First-principles data

When YCd$_2$PO$_6$ [R$\bar{3}$] is calculated with HISS (remark: without LO-TO splitting), the top zone-centre optical mode is 852 1/cm.